ordered Hf0.875Ti0.125O2 in F-43m by PBEsol, of the electrons alone, at long wavelengths -> refractive index (RI) 2.323, birefringence 0.000
Sn6MgGe7Te14 in R3 by r²SCAN, of the electrons alone, at long wavelengths -> refractive index (RI) 6.268, birefringence 0.251
CsHf6O2C3N6F15 in Cm by r²SCANh, of the electrons alone, at long wavelengths -> refractive index (RI) 1.634, birefringence 0.287
Sr3Sc2Si3O12 in Ia-3d by r²SCAN0, of the electrons alone, at long wavelengths -> refractive index (RI) 1.753, birefringence 0.000
W15O50P2 in R-3 by r²SCAN, of the electrons alone, at long wavelengths -> refractive index (RI) 2.109, birefringence 0.008
Ti9SiO20 in Cmmm by r²SCANh, of the electrons alone, at long wavelengths -> refractive index (RI) 2.465, birefringence 0.199